When Cd(Ga) in corundum-type gallium(III) oxide is calculated with r2SCAN (remark: this charge state isn't settled), the Cd–O nearest-neighbour bond length for charge +1 is 2.10 Å, the distance of the Cd atom from the lattice site, charge +1 is 0.02 Å, the Cd–O nearest-neighbour bond length for charge -1 is 2.11 Å and the distance of the Cd atom from the lattice site, charge -1 is 0.22 Å.